Simulation summary

YAl (Cmcm), (001) surface, 4.4 Å film; HSE (remark: doubtful: it includes the strain energy of another functional's geometry); surface energy 1.26 J/m²
platinum(II,IV) oxide (111) surface (Pm-3n, cubic), 6.4 Å film; DFT-LDA (remark: doubtful: it includes the strain energy of another functional's geometry); surface energy 1.89 J/m²
triclinic iridium ditelluride (100) surface, 9.1 Å film; GGA-PBEsol; surface energy 0.98 J/m²
SrRu2O6 (10-11) surface (P-31m, trigonal), 6.8 Å film; DFT-LDA (remark: doubtful: it includes the strain energy of another functional's geometry); surface energy 1.01 J/m²
zirconium ditelluride (001) surface (C2/m, monoclinic), 14.5 Å film; GGA-PBEsol; surface energy 1.11 J/m²
Zr4Co (110) surface (Ibam, orthorhombic), 10.9 Å film; HSE12s (remark: doubtful: it includes the strain energy of another functional's geometry); surface energy 1.33 J/m²
Zn2Ge3O8 (C2/m), (100) surface, 4.8 Å film; DFT-LDA (remark: doubtful: it includes the strain energy of another functional's geometry); surface energy 0.67 J/m²
TiMnIrZn (F-43m), (110) surface, 4.2 Å film; r²SCAN+rVV10 (remark: doubtful); surface energy 2.04 J/m²
Sc2ZrO (100) surface (Cmmm, orthorhombic), 7.2 Å film; r²SCAN+D3(BJ)-ATM; surface energy 1.47 J/m²
Ga2Al2AsSb3 (010) surface (Cm, monoclinic), 10.7 Å film; GGA-PBEsol; surface energy 0.61 J/m²
Y2Rh3Si (P63/mmc), (10-10) surface, 4.7 Å film; r²SCAN+SOC (remark: doubtful: it includes the strain energy of another functional's geometry); surface energy 1.72 J/m²
potassium hydrosulfide (11-20) surface (R3m, rhombohedral), 4.9 Å film; mBEEF; surface energy 0.25 J/m²
CaScZnGa (110) surface (F-43m, cubic), 12.2 Å film; GGA-PBEsol; surface energy 0.95 J/m²
TiCu2 (010) surface (Cmcm, orthorhombic), 9.0 Å film; HSEsol (remark: doubtful: it includes the strain energy of another functional's geometry); surface energy 2.01 J/m²
UPdGa (10-10) surface (P-62m, hexagonal), 11.7 Å film; DFT-LDA (remark: doubtful: it includes the strain energy of another functional's geometry); surface energy 1.95 J/m²
La8Al2Ge (100) surface (C2/m, monoclinic), 8.8 Å film; GGA-PBEsol; surface energy 1.06 J/m²
PtIn5 (I4/mcm), (100) surface, 3.5 Å film; r²SCAN; surface energy 0.64 J/m²
MgPb4Se5 (100) surface (C2/m, monoclinic), 18.3 Å film; HSE; surface energy 0.32 J/m²
SrYGa4 (100) surface (I-4m2, tetragonal), 6.3 Å film; r²SCAN; surface energy 1.10 J/m²
VMnRuZn (110) surface (F-43m, cubic), 4.2 Å film; r²SCAN (remark: doubtful); surface energy 1.84 J/m²
Sc2Cu2Sn (110) surface (Cmmm, orthorhombic), 11.8 Å film; HSE (remark: doubtful: it includes the strain energy of another functional's geometry); surface energy 1.49 J/m²
Sn3Se4 (001) surface (C2/m, monoclinic), 12.4 Å film; vdW-DF2 (remark: doubtful: it includes the strain energy of another functional's geometry); surface energy 0.39 J/m²
RuIrO4 (110) surface (I4_1md, tetragonal), 6.7 Å film; r²SCAN+rVV10; surface energy 2.45 J/m²
Y2Sc2AlN5 (100) surface (C2/m, monoclinic), 18.8 Å film; r²SCAN+SOC; surface energy 3.00 J/m²
AlB2 (P6/mmm), (10-11) surface, 18.3 Å film; r²SCAN; surface energy 1.49 J/m²
In5N2PAs2 (11-20) surface (R3m, rhombohedral), 7.9 Å film; r²SCAN; surface energy 0.41 J/m²
Fe2Rh6B (Fm-3m), (111) surface, 17.9 Å film; PET-OMat-S (machine-learned potential); surface energy 1.95 J/m²
Pt3Ga (101) surface (I4/mcm, tetragonal), 6.7 Å film; PET-OMat-S (machine-learned potential); surface energy 1.36 J/m²
SrLaIr2Ga2 (P-3m1), (11-20) surface, 8.6 Å film; SevenNet-0 (machine-learned potential); surface energy 0.76 J/m²
ZrAu2Al2 (100) surface (P4/nmm, tetragonal), 4.1 Å film; HSE (remark: doubtful: it includes the strain energy of another functional's geometry); surface energy 1.31 J/m²
Ti6ZnAs2 (10-10) surface (P-62m, hexagonal), 5.9 Å film; HSE (remark: doubtful: it includes the strain energy of another functional's geometry); surface energy 2.15 J/m²
PtPd6Ag2 (100) surface (C2/m, monoclinic), 4.1 Å film; GGA-PBEsol; surface energy 1.76 J/m²